{"formula": "trigonal elemental selenium", "sg": "P3_121", "case": "substitutional chlorine", "xc": "hybrid DFT (HSE06)", "(0/1+) defect level above the top of the valence band [eV]": 0.52, "(0/1+) defect level below the bottom of the conduction band [eV]": 1.05, "(1-/0) defect level above the top of the valence band [eV]": 0.95, "(1-/0) defect level below the bottom of the conduction band [eV]": 0.62}
{"formula": "pseudobrookite-type dialuminium titanium pentaoxide", "case": "(010) surface, terminated by 2 O over 2 Al", "xc": "DFT (r2SCAN)", "E − E_VBM of occupied surface states [eV]": 0.20, "mean in-plane tensile surface stress [N/m]": 1.6}
{"formula": "Hf1 Pd1 Sb1", "sg": "Pnma", "case": "isolated Al solute atom", "xc": "DFT (r2SCAN)", "remark": "it replaces Sb; with a chemical potential of -0.64 eV for the replaced atom", "solution energy E_sol (elemental solute reference) [eV]": -1.29}
{"formula": "C4 Hf4 Zr1", "sg": "I4/m", "xc": "DFT (r2SCAN)", "shortest Hf–C distance [Å]": 2.22, "shortest Zr–C distance [Å]": 2.33}